Formula & Space group & System & Method & Remark & Result \\
\hline
Pt3PdGe4 & Pm & +2% uniaxial strain along [010] & r2SCAN & - & DOS near E$_F$ (about ±0.2 eV) 0.250 states/eV per atom; energy relative to the unstrained structure 2.504 meV/atom; tension-positive uniaxial stress 2.524 GPa \\
rhombohedral Zr$_3$NbC$_4$ & R$\bar{3}$m & +2.4% uniaxial strain along [1-100], other dimensions held & vdW-DF-cx & - & DOS near E$_F$ (about ±0.2 eV) 0.277 states/eV per atom \\
δ2-molybdenum mononitride & - & +4.5% biaxial strain in the (0001) plane, other dimensions held & r2SCAN & - & DOS near E$_F$ (about ±0.2 eV) 0.519 states/eV per atom; ⟨v$_F$⟩ 6.333 10⁵ m/s \\
hexagonal TiMoN$_2$ & P$\bar{6}$m2 & +1.6% biaxial strain in the (0001) plane, other dimensions held & PBE & - & DOS near E$_F$ (about ±0.2 eV) 0.365 states/eV per atom; ⟨v$_F$⟩ 1.945 10⁵ m/s; energy relative to the unstrained structure 11.49 meV/atom; mean in-plane normal stress in the tension-positive convention 11.29 GPa \\
orthorhombic AuCuSn$_2$ & Pmma & - & r2SCAN & - & DOS near E$_F$ (about ±0.2 eV) 0.332 states/eV per atom \\
tetragonal TiVO$_4$ & I$\bar{4}$m2 & +2.25% shear strain between [110] and [001] & LDA & - & DOS near E$_F$ (about ±0.2 eV) 0.566 states/eV per atom; spin polarisation of the electronic states near the Fermi level 86.10 %; highest spin magnetic moment among all atomic sites 0.826 μB; energy relative to the unstrained structure 0.862 meV/atom; σ$_{shear}$ 1.138 GPa \\
B2 NiMn & Pm$\bar{3}$m & on the lattice of NiZn & PBE & - & DOS near E$_F$ (about ±0.2 eV) 0.759 states/eV per atom; ⟨v$_F$⟩ 3.475 10⁵ m/s; spin polarisation of the electronic states near the Fermi level -63.46 %; highest spin magnetic moment among all atomic sites 3.409 μB \\
monoclinic ordered Al$_2$Se$_{1.5}$Te$_{1.5}$ & P2/m & - & LDA & - & DOS near E$_F$ (about ±0.2 eV) 0.169 states/eV per atom \\
monoclinic BaNi$_2$GeAs & C2/m & +2% uniaxial strain along [010], other dimensions held & PBEsol & - & DOS near E$_F$ (about ±0.2 eV) 0.644 states/eV per atom; energy relative to the unstrained structure 3.262 meV/atom; tension-positive uniaxial stress 2.757 GPa \\
hexagonal ScNbN$_2$I$_2$ & P$\bar{6}$m2 & - & rev-vdW-DF2 & doubtful: the average over energy may be far from the value at the Fermi level itself, and can even change the other way & DOS near E$_F$ (about ±0.2 eV) 0.674 states/eV per atom \\
YPt5 & P6/mmm & - & RPBE & - & DOS near E$_F$ (about ±0.2 eV) 0.719 states/eV per atom \\
tetragonal MnPt$_4$ & I4/mmm & - & PBEsol & - & DOS near E$_F$ (about ±0.2 eV) 1.217 states/eV per atom; spin polarisation of the electronic states near the Fermi level 30.60 %; highest spin magnetic moment among all atomic sites 3.522 μB \\